Ba<sub>2</sub>SrMnReO<sub>8</sub> (space group R3m, No. 160) by PET-OMat-S (machine-learned potential) (remark: doubtful: the cell and its end members may not have kept one structure) → ΔE<sub>mix</sub> vs. R-3m Ba<sub>2</sub>SrMn<sub>2</sub>O<sub>8</sub> and R-3m Ba<sub>2</sub>SrRe<sub>2</sub>O<sub>8</sub> -55.07 meV/atom